First-principles data

Compound; Space group; experimental value; Theory; Result
AlMg; R-3m, #166; -; GGA-PBEsol; "crystallographic density Dx 2.229 g/cm³; mean distance to the closest neighbouring atom 2.992 Å; a 3.009 Å; avg. NN distance at the Mg site (12 neighbors) 3.000 Å"
TiTe2 (titanium ditelluride); Fd-3m, #227; TiTe2 (hexagonal, P-3m1): density = 6.34 g/cm³; GGA-PBEsol; "crystallographic density Dx 6.399 g/cm³; mean distance to the closest neighbouring atom 2.749 Å; a 10.80 Å; avg. NN distance at the Ti site (6 neighbors) 2.749 Å"
cubic potassium hexabromostannate; -; "a = 10.48 Å (K2PtCl6 type); K2SnBr6 (phase not stated): density = 3.783 g/cm³"; GGA-PBE; "crystallographic density Dx 3.518 g/cm³; mean distance to the closest neighbouring atom 2.910 Å; a 10.85 Å; avg. NN distance at the Sn site (6 neighbors) 2.645 Å"
AlAs6Ga2In3; P31m, #157; -; GGA-PBE; "crystallographic density Dx 4.993 g/cm³; mean distance to the closest neighbouring atom 2.538 Å; a 7.286 Å; unit-cell parameter c 6.947 Å; d_avg (As site to first-shell neighbours) 2.582 Å"
CSi7; R3m, #160; -; GGA-PBEsol; "crystallographic density Dx 2.472 g/cm³; mean distance to the closest neighbouring atom 2.179 Å; a 3.654 Å; unit-cell parameter c 36.37 Å; avg. NN distance at the C site (4 neighbors) 2.110 Å"
Hg3Zn5O8; Pm; -; GGA-PBE; "crystallographic density Dx 7.681 g/cm³; mean distance to the closest neighbouring atom 2.043 Å; a 8.235 Å; b-axis length 3.360 Å; unit-cell parameter c 8.311 Å; lattice parameter β (conventional cell) 96.58 °"
Al2AsInSb2; I-4m2, #119; -; LDA; "crystallographic density Dx 4.809 g/cm³; mean distance to the closest neighbouring atom 2.596 Å; a 4.300 Å; unit-cell parameter c 18.20 Å; avg. NN distance at the Al site (4 neighbors) 2.576 Å"
AgCo; Pm-3m, #221; -; GGA-PBE; "crystallographic density Dx 9.588 g/cm³; mean distance to the closest neighbouring atom 2.657 Å; a 3.068 Å; smallest separation between any silver atom and another atom 2.657 Å"
Bi2FeLaO6; R3, #146; -; GGA-PBEsol; "crystallographic density Dx 8.012 g/cm³; mean distance to the closest neighbouring atom 2.140 Å; a 5.910 Å; avg. NN distance at the Bi site (3 neighbors) 2.308 Å"
SnTe2Zn; P4mm, #99; -; rev-vdW-DF2; "crystallographic density Dx 5.934 g/cm³; mean distance to the closest neighbouring atom 2.839 Å; a 5.456 Å; unit-cell parameter c 4.129 Å; avg. NN distance at the Te site (2 neighbors) 2.731 Å"
O4SiW; Pnna, #52; -; GGA-PBEsol; "crystallographic density Dx 5.909 g/cm³; mean distance to the closest neighbouring atom 1.818 Å; a 5.310 Å; b-axis length 11.55 Å; unit-cell parameter c 5.058 Å; avg. NN distance at the Si site (4 neighbors) 1.840 Å"
CNbOV; R3m, #160; -; GGA-PBE; "crystallographic density Dx 6.749 g/cm³; mean distance to the closest neighbouring atom 2.102 Å; a 3.071 Å; unit-cell parameter c 15.53 Å; avg. NN distance at the O site (6 neighbors) 2.326 Å"